At the an optimally tuned hybrid (PBE-based) level, brenkite (Ca2(CO3)F2) shows a calculated lowest direct band gap minus fundamental band gap from the optimally tuned hybrid of 0.02 eV, a tuned short-range exact-exchange admixture of 42.9 % and a quadratic spread of the Wannier function used to tune the functional of 3.27 Å².
At the an optimally tuned hybrid (PBE-based) level, calcite-type aluminum orthoborate shows a calculated lowest direct band gap minus fundamental band gap from the optimally tuned hybrid of 0.11 eV, a tuned short-range exact-exchange admixture of 35.0 % and a quadratic spread of the Wannier function used to tune the functional of 0.81 Å².
At the an optimally tuned hybrid (PBE-based, with a spin-orbit correction) level, 2H-silver aluminate shows a calculated lowest direct band gap minus fundamental band gap from the optimally tuned hybrid of 1.20 eV.
According to an optimally tuned hybrid (PBE-based), calcium oxalate (CaC2O4) in Pmna has a calculated lowest direct band gap minus fundamental band gap from the optimally tuned hybrid of 0.07 eV, a tuned short-range exact-exchange admixture of 37.2 % and a quadratic spread of the Wannier function used to tune the functional of 1.47 Å².